Simulation summary

an As dangling bond (backed by two Ga and one As) near the interface of Al2O3 on As-terminated GaAs(001), 1.6 Å into the GaAs from interface 2, the lower As-terminated (001) face of GaAs against Al2O3, total charge 0, reaction: As-H + H′2 → As-H′ + HH′ / r²SCAN (remark: one path at one site in one model; an end point may not be fully relaxed; more than one step, with one saddle converged; not checked against measurements) / saddle-point energy measured from the neutral passivated site and a gas-phase H2 molecule at infinite separation: 0.91 eV
MoCl4* + Si* → MoCl3* + SiCl* over Mo(321) at an Si precoverage of 5.4 per nm², 1.11 nm² cell / harmonic transition-state theory on rev-vdW-DF2 (remark: this method missed its lab check on clean surfaces' barriers; it may split as it lands; may be too fast, as any rise to the separated fragments isn't counted) / lg(k_f/s⁻¹) at 200 °C, site-normalised, unit coverages: 8.6 / lg(k_f/s⁻¹) at 300 °C, site-normalised, unit coverages: 9.3 / lg(k_f/s⁻¹) at 400 °C, site-normalised, unit coverages: 9.8
the gas-phase reaction HfCl4 + Si(OH)3(Si(OH)3) → Hf(Si(OH)3)Cl3 + SiCl(OH)3, second reactant: a molecular model of an oxygen vacancy, which is an Si-Si bond; surface modeled: silica / ωB97X-D3(BJ) (remark: another of the model's groups binds in the highest saddle, which may lie too low) / ΔS‡ (298 K, 1 bar, singlet path, vs. separated reactants): -197.2 J/(mol K) / change in zero-point energy on going from the free reactants to the singlet transition state: 4.9 kJ mol⁻¹
diamond (carbon), Mg_C–H_i complex, charge +1, spin 1, about C3v symmetry, nucleus: C with 4 C at 1.47 to 1.56 Å, 1.47 Å from the atom with the most spin, mean of 6 alike / HSE06 / ¹³C hyperfine tensor eigenvalue with the smallest absolute value: -4.83 MHz / intermediate-magnitude principal value of the ¹³C hyperfine tensor: -8.08 MHz / largest-magnitude principal component of the carbon-13 HFC tensor: -9.27 MHz / core polarisation term of the ¹³C isotropic HFCC: -0.36 MHz
amorphous La2Si2O7, reaction La-O + HCl → La-Cl + H-O of one molecule with one La-O bond, at one 2.64 Å bond picked as typical, with the attacked La bonded to 8 O, and the leaving O to 1 Si and 3 La at angles of 94°, 98° and 113° to the bond / r2SCAN+rVV10 (remark: this method missed its lab check on reaction energies; a learned potential made the glass; other bonds change too; the search is unsure in glasses with a metal; the molecule falls apart with no barrier; the attacked bond doesn't fully break) / free energy change of the reaction at 25 °C with every gaseous species at 1 bar: 0.14 eV / free energy change of the reaction at 400 °C with every gaseous species at 1 bar: 0.76 eV / free energy change of the reaction at 900 °C with every gaseous species at 1 bar: 1.56 eV
reaction Rh(cod)(Cp)* → Rh(cyclo[CH2CH2CHCHCH2CHCHCH])(Cp)* + H* on Rh(211) precovered with 7.9 NH per nm², 1.78 nm² cell, cod: 1,5-cyclooctadiene / rev-vdW-DF2 / d_TS(C-H), breaking bond: 1.64 Å / imaginary frequency of the transition state (magnitude, rigid slab): 788 cm^-1 / net charge on the adsorbate at the saddle point (Bader partitioning): -0.06 e / ZPE correction to E_a,fwd: -0.14 eV
amorphous InGaZnO4 (cooled at 270 K/ps), O atom (neighbours Ga at 1.78 Å (which has 4 O), Ga at 1.95 Å (5 O), Ga at 1.96 Å (5 O)), defect-free, quenched sample 7, 1 eV broadening, energy scale calibrated to ZnO's measured peak / r2SCAN with a full core hole (remark: not checked against measurements; a learned potential made the glass) / O K-edge XAS peak cross-section (1st of 4 peaks): 1.14 Mb / σ_peak (O K-edge, 2nd of 4 peaks): 0.82 Mb / peak absorption cross section σ_peak at the oxygen K edge (3rd peak out of 4): 0.69 Mb / maximum cross-section of the 4th of 4 peaks in the O K-edge absorption spectrum: 0.38 Mb
α-cristobalite SiO2(101) with 4.9 single silanols per nm², band of the wag of CH2 bonded to C and N (mixed with the twist of CH2 bonded to C and N; 2 modes per cell) at the reacting site after the step O-SiMe3* + SiH2(NEt2)2 → O-SiH2(NEt2)* + SiMe3(NEt2) (earlier: SiMe3(NMe2) binds at O-H and loses NMe2 as HNMe2), 1.6 nm² cell / r2SCAN+rVV10 (remark: the product may have lower forms) / assigned motion's contribution to the vibrational band: 51 %
zircon (ZrSiO4), P_Si–H_i complex, charge -2, C1 symmetry, local vibrational mode: the highest of 2, mainly a stretch of P-H / HSE06 at r2SCAN's lattice (remark: the structure may be metastable in r2SCAN) / harm. freq.: 2598 cm^-1
hydroxylated HfO2 (monoclinic) (-111), 2.3 terminal + 2.3 bridging OH/nm^2, reaction O-H* + Ru(EtCp)2 → O-Ru(EtCp)* + EtCpH (first ligand exchange), 1.31 nm² cell / HSE06-D3(BJ)//r2SCAN+rVV10 (remark: r2SCAN+rVV10 missed its lab check on barriers; the path ends above the lowest product, and the step's own rise may be far lower; the reference surface relaxed to a lower form) / max(E_j − E_i) over all states i and later states j of the reaction path, including the desorbed state: 3.18 eV
product complex for the gas-phase abstraction reaction TiI4 + GeH3 → TiI3 + GeH3I, doublet / PBE0-D3(BJ)//ωB97X-D3(BJ) (remark: not checked against measurements) / enthalpy change from the free reactants at 298 K: -116.8 kJ mol⁻¹
bare (100) face of TiN, surface Ti atom (bonded to 5 N, and to F of the adsorbate; 0.2 Å above the adsorbate-free surface's top heavy atom; one of 3 alike) beside reacted SF4 (split into FS (on Ti) and 3 × F (on Ti)), coverage 0.86 per nm² / RPBE ΔSCF on r2SCAN+rVV10 geometries (remark: its lab check passed, but had no case like this; other products may be lower) / XPS chemical shift of Ti 2p3/2 from the substrate component: 0.89 eV
Ga_Hf near the a-HfO2/a-In3GaZn2O8 interface, 1.4 Å into the amorphous HfO2 from interface 1, at a site bonded to 6 O / HSE06 (remark: one site in one model; the glass itself may hold the carrier; this method missed its lab check) / vertical trap level E_T − E_V(a-In3GaZn2O8) for charge 0 → -1: 1.68 eV / Franck-Condon relaxation energy in charge state -1 after the vertical transition from 0: 1.50 eV / total mass-weighted displacement, 0/-1: 5.1 amu^½ Å
layered perovskite Sr5Ti4O13 (Ruddlesden-Popper) with 1 La in place of Sr and 1 Al in place of Ti for every 2 formula units, lowest arrangement found, stress-free, space group C2, the ideal Ruddlesden-Popper cell's axes a ≤ b / r2SCAN+rVV10 (remark: not checked against measurements; functionals disagree on whether it's polar; the cell is polar, so this may be a frozen ferroelectric's response; includes local shifts around the defects) / point-charge polarization with formal ionic charges: 1.2 μC/cm²
thermal ALD of CoSi on Co/Si-terminated CoSi(100) from CoCp2, then SiCl4, then H2, doses: 10 Pa for 2 s then 100 Pa for 10 s then 100 Pa for 10 s, with 5 s purges / a mean-field microkinetic model on RPBE//rev-vdW-DF2 (worse than guessing on published processes) (remark: this model missed its lab check; growth from the precursor alone may be false; the model has no sink for the precursor's carbon, so any that stays limits growth; no growth of CoSi; that may be false, as this functional puts deposition too far uphill; not yet steady) / net Co growth per cycle at 400 °C: 0.057 atoms/nm² / net Si growth per cycle at 400 °C: 0.00 atoms/nm²
the reaction AlH(CH3)2* → Al(CH3)2* + H* on Al-terminated RuAl(100) precovered with 2.5 acac per nm², 1.61 nm² cell, acac: acetylacetonate / RPBE//rev-vdW-DF2 (remark: the barrier may be too high, as the path starts above the reactants' lowest state; the layer rearranges into a higher form than its reference, and a lower one may exist) / E_TS − E_IS, with the adsorbed reactant as initial state: 1.54 eV / reverse activation barrier from the separately adsorbed products: 1.06 eV / E_a,app (from the gas-phase reactant): 1.06 eV
the reaction Ti(N(CH3)2)2Cl* → Ti(N(CH3)2)2* + Cl* on Si/Ti-terminated Ti5Si3(0001) / RPBE//rev-vdW-DF2 (remark: this method puts whole depositions too far uphill; the program warned about an electronic state) / Δ_rE for separately adsorbed species: -0.17 eV
substrate-free HfO2 film with a thickness of 6 cation layers, cut parallel to the (111) plane of the polar Pca21 crystal, polar axis c, with 1 × (OH⁻ added on the positive face and H⁺ added on the negative face), doped with 2 Gd for Hf and 1 O vacancy per 45 Å² cell, dopants in the outermost cation layer at the polarization's negative face / LDA on r2SCAN+rVV10 geometries (remark: not checked against measurements; includes a lasting rearrangement of the host) / doping reaction energy (reactant: bixbyite Gd2O3, by-product: monoclinic HfO2): -0.602 eV per Gd
AlN(0001) slab with three F adatoms per four first-layer Al atoms, surface Al atom (bonded to 3 N, and to C of the adsorbate; 1.8 Å below the adsorbate-free surface's top heavy atom) beside reacted InMe3 (split into C2H6In (on Al and F) and CH3 (on Al)), coverage 1.00 per nm² / HSE06 ΔSCF on r2SCAN+rVV10 geometries (remark: its lab check passed, but had no case like this; the slab has an unscreened polarization field; the slab's own field lowers the top's lines by roughly 0.55 eV against the substrate's; its calibration, in a metal, may not carry over; other products may be lower) / Al 2p3/2 BE (vs. E_vac of the adsorbate-free surface, one-point calibration to experiment): 80.46 eV
reaction Si3H8* → SiH3SiH2SiH2* + H* on Si-terminated MnP-type RhSi(011) (axes b < a < c) precovered with 4.4 PF3 per nm², 1.58 nm² cell / rev-vdW-DF2 (remark: this method missed its lab check on clean surfaces' barriers; the saddle has no imaginary mode on a rigid slab) / reverse activation barrier from the separately adsorbed products: 0.49 eV
amorphous oxide of In and Ga in the atomic ratio 1:1, hydroxyl's O at interstitial H (charge +1) / LAK with a full core hole on r2SCAN geometries (remark: such values missed their lab check; a learned potential made the glass; some sites include a lasting rearrangement of the glass) / averaged shift in the mean absorption energy of the O K edge relative to the same atom without the defect, 5 sites bonded to 3 In: 1.03 eV / O K-edge absorption centroid shift relative to the same atom without the defect, averaged over the 9 sites coordinated by 1 In and 1 Ga: 1.13 eV
aqueous conversion of [Hf(C9H6NO)(OH)(H2O)5]²⁺ (dodecahedral, singlet, ligand bound by 1 phenolic O and 1 ring N) to [Hf(C9H7NO)(OH)2(H2O)3]²⁺ (octahedral, singlet, ligand bound by 1 phenolic O, protonated at ring N), balanced by liquid water; ligand, in any protonation state: 8-hydroxyquinolinate / r2SCAN-D4/SMD//B3LYP-D4 with no outer waters (remark: not checked against measurements) / standard Gibbs free energy change at 25 °C: -6.3 kJ mol⁻¹
an N dangling bond (backed by two Si) near the interface of SiO2 on Si3N4, 6.6 Å into the amorphous Si3N4 from interface 2, total charge 0, reaction: N-H → bare N + H on a nearby anion / r²SCAN (remark: one path at one site in one model; not checked against measurements) / forward reaction barrier: 1.60 eV / activation energy for the reverse reaction, E_a,r: 0.17 eV / energy difference between final and initial states, E_f − E_i: 1.43 eV
cubic Ga3AlP4 (No. 215), Nb_Al, an ordered alloy / HSE06 (remark: less sure for a partly filled d or f shell) / (+1/0) charge transition level above the VBM: 0.67 eV / (+1/0) charge transition level below the CBM: 1.62 eV